FeMnCaF6 (P42nm, No. 102)
functional: r2SCAN+U
average on-site force constant of Ca: 166 N/m
average on-site force constant of Mn: 160 N/m
average on-site force constant of Fe: 180 N/m
average on-site force constant of F: 93 N/m